Au4Ba2GaIn2Zn (C222), +1% biaxial strain in the (001) plane by DFT-LDA -> mean density of states in a window of roughly ±0.2 eV centred on E_F 0.560 states/eV per atom
fluorite-type Cl2Sr, -3% biaxial strain in the (001) plane by optB88-vdW -> strain energy 13.82 meV/atom, half-trace of the in-plane stress tensor (compression negative) -2.697 GPa
As2Ga3In2P3 (R3m) by DFT (PBEsol) (remark: doubtful: the gap is so narrow that the bands may be crossed or inverted) -> calculated smallest direct gap 0.133 eV
In4AlP5 (Imm2) by MS-PBEl -> mean atomic volume 25 Å^3/atom
AsGa3InPSb2 (Pm) by HSEsol (remark: doubtful: the cell isn't fully relaxed) -> mean atomic volume 26 Å^3/atom
BiInTi6 (Pm-3) by r2SCAN meta-GGA -> compression modulus 115 GPa
SrAl2S4 (I422), -1.6% biaxial strain in the (110) plane by DFT-LDA -> strain energy 4.060 meV/atom, half-trace of the in-plane stress tensor (compression negative) -1.818 GPa
CaZrP2 (R-3m) by LDA (VWN) -> calculated energy band gap 0.0 eV
CuLuO2 (R-3m), +1% biaxial strain in the (10-10) plane by HSE06 hybrid DFT -> calculated energy band gap 3.7 eV
VB3 (C2/m) by DFT (PBEsol) -> mean density of states in a window of roughly ±0.2 eV centred on E_F 0.181 states/eV per atom, shear modulus (VRH average) 249.1 GPa, Young's modulus (Voigt–Reuss–Hill average) 575.9 GPa, Poisson's ratio ν_H in the Hill approximation 0.156, longitudinal sound velocity v_l (polycrystalline) 11.59 km/s, S-wave velocity of the polycrystalline material 7.399 km/s
CoGa4Ge4Ni3 (I-42m) by HSE06 hybrid DFT -> mean density of states in a window of roughly ±0.4 eV centred on E_F 0.307 states/eV per atom, mixing energy relative to CoGaGe and NiGaGe in the P4/nmm structure 38.54 meV/atom
NbTa2W5 (I4/mmm) by PET-OMAD-S (machine-learned potential) (remark: without LO-TO splitting) -> top zone-centre optical mode 244 cm^-1